First-principles data

## CaO6PbZr2 (space group Imm2)
r2SCAN+rVV10 results
harmonic mean of the directional hole effective masses: 1.797 m₀